Simulation summary

## Ru (P63/mmc), cleavage through a sheet of Pd on Ru sites in the (0001) plane, 3.95 Pd per nm² or 1 per 4 primitive cells of the plane, neutral cell, cut between atomic planes 2.13 Å apart
r2SCAN results
remark: this method missed its lab check
change in relaxed cleavage energy per palladium atom (energy of segregation from the crystal to the cleaved surface, negative means embrittlement): -0.95 eV
relative shift of the relaxed separation work from the pure-crystal value: -10.4 %

## tantalum nitride (No. 187), brittle cleavage along a (10-10) sheet of Pd solutes occupying Ta lattice sites, WC-type structure, 2.95 Pd per nm² or 1 per 4 primitive cells of the plane, neutral cell, cut between atomic planes 1.70 Å apart, with N outermost on one side and Ta on the other
RPBE on rescaled r2SCAN geometries results
remark: not checked against measurements; may be of another magnetic state; the clean faces are a reconstruction, which may need heat to form
change in relaxed cleavage energy per palladium atom (energy of segregation from the crystal to the cleaved surface, negative means embrittlement): -0.50 eV
relative shift of the relaxed separation work from the pure-crystal value: -7.9 %
ideal work of separation to form two relaxed surfaces: 2.69 J m⁻²